Formula & Symmetry & Case & Theory & Result \\
\hline
NaNbO₂ & P6₃/mmc & temperature: 300 & DFT-HSE06 & κph at 300 K along the most thermally conductive direction, from the BTE at the HSE06 level 43.49 W m-1 K-1; Tr(κL)/3 of the isotope-pure crystal at 300 K from the phonon Boltzmann equation with HSE06 31.82 W m-1 K-1; τ_4ph⁻¹/τ_tot⁻¹ for heat-carrying phonons at T = 300 K (HSE06, Boltzmann equation) 7.5 %; mean free path above which phonons carry half of the heat at 300 K (Boltzmann transport, HSE06) 43.6 nm; aa component of the lattice thermal conductivity tensor at 300 K (phonon Boltzmann equation, DFT-HSE06) 43.49 W m-1 K-1; lattice thermal conductivity κb at 300 K from HSE06 BTE calculations 43.49 W m-1 K-1 \\
LiBiI₄ & P2/m & - & r2SCAN+D4 & cell volume per atom 38.3 Å³ per atom \\
TiCrTc₂ & Fm3̄m & - & DFT-r2SCAN & E_f -0.23 eV/atom \\
half-Heusler ScPtSb & - & - & DFT-HSE06 & theoretical band gap 0.94 eV \\
AlB3O6 & Pnma & - & DFT-HSE06 & theoretical direct band gap 7.53 eV \\
Na3CaAg8 & R3m & - & DFT-r2SCAN & cell volume per atom 21.0 Å³ per atom \\
Mg₃NiO₄ & Pm3̄m & - & r2SCAN+U & magnetization M 0.00 μ_B/atom \\
In4AsP3 & Pmn21 & - & r2SCAN+rVV10 & E_f -0.35 eV/atom \\
ordered Hf₀.₅Zr₀.₅Ru (331) surface & Fm3̄m & - & DFT-r2SCAN & surface energy per unit area 2.57 J m-2 \\
Sc₂RuAl & Fm3̄m & - & DFT-r2SCAN & median-to-maximum ratio of the plasma frequencies along the three principal axes 1; total solar absorptance of a smooth, flat surface 49 %; daylight transmittance at a film thickness of 10 nm 25 %; plasmonic quality factor −ε1/ε2 at 633 nm 0.00; reflectance at 633 nm 44 %; polarization contrast in reflectance at 633 nm 0 points \\
ordered Cd₀.₅Zn₀.₅Se & I4̄2d & - & DFT-HSE06 & E_f -0.81 eV/atom \\
SrThAs2 & R-3m & temperature: 300, grain: 50 & Boltzmann equation in PET-MAD, on a structure that the potential relaxed and DFT didn't & orientationally averaged lattice thermal conductivity κ_lat with grain-boundary scattering (d = 50 nm, T = 300 K, ML potential, BTE) 2.78 W m-1 K-1 \\
HfTaIr₂SnBi & P4̄m2 & - & DFT-r2SCAN & magnetization M 0.00 μ_B/atom \\
Cs₂Te₂S & Pnma & - & DFT-r2SCAN & magnetization M 0.00 μ_B/atom \\
In3Se4 & C2/m & - & DFT-r2SCAN & compression modulus 27 GPa \\
Rb₄Bi₃SbF₁₆ & P1 & nonmagnetic calculation & DFT-r2SCAN & E_f -2.75 eV/atom \\
Ca₃Ta₄Nb₂O₁₂ & Cmm2 & temperature: 300 & Boltzmann equation in the hybrid HSE06 & mean relative phonon linewidth at 300 K (HSE06) 0.5 %; ratio of coherences' conductivity κC to total lattice thermal conductivity at 300 K (Boltzmann equation, HSE06) 3.63 % \\
CaLaCo₂H₆ (211) surface & Fm3̄m & - & DFT-r2SCAN & vacuum work function 2.48 eV \\
kesterite Cu₂ZnSiTe₄ & - & temperature: 300 & derived from AMSET without the carriers' screening of phonons (r2SCAN's bands fitted to HSE06's, with spin-orbit coupling), and from the phonons' Boltzmann equation (r2SCAN) & peak p-type ZT at 600 K with the lattice thermal conductivity scaled from 300 K 0.39 \\
ordered GeTe₀.₇₅S₀.₂₅ & R3m & - & r2SCAN+rVV10 & magnetization M 0.00 μ_B/atom \\
GdBiFe₂O₆ (100) surface & P2₁/m & - & DFT-r2SCAN & surface energy per unit area 1.01 J m-2 \\
Lu₅Zr₃Co₁₆ (111) surface & P4̄3m & - & DFT-r2SCAN & surface energy per unit area 2.07 J m-2 \\
K₂NiO₃ & Cmcm & - & r2SCAN+U & E_f -1.18 eV/atom \\
CsGeTe₂ (012) surface & P2₁/c & - & r2SCAN+rVV10 & surface energy per unit area 0.27 J m-2 \\